1. monoclinic HfO2 [P21/c], Al on Hf's site next to Y on Hf's site, charge -1, spin 1/2, about C1 symmetry, nucleus: O with 3 Hf at 2.04 to 2.13 Å, 4.9 Å from the atom with the most spin: hybrid DFT (HSE06) (remark: this charge is never the stable one) isotropic part of the ¹⁷O hyperfine tensor -3.03 MHz, ¹⁷O anisotropic hfi parameter (A∥ − a)/2 -2.45 MHz, local spin population from Voronoi analysis 0.013 electrons, spin-up minus spin-down p occupation in the atom's PAW sphere 0.011 electrons
2. α-Al2O3 [R-3c], Pt on Al's site, charge -1, spin 1, about C3 symmetry, nucleus: O with 3 Al at 1.81 to 1.95 Å and 1 Pt at 2.22 Å, 2.22 Å from the atom with the most spin, mean of 3 alike: PBEsol on HSE06 geometries isotropic part of the ¹⁷O hyperfine tensor -39.1 MHz, ¹⁷O anisotropic hfi parameter (A∥ − a)/2 -9.72 MHz, oxygen-17 quadrupole coupling constant (QCC) 2.07 MHz, local spin population from Voronoi analysis 0.118 electrons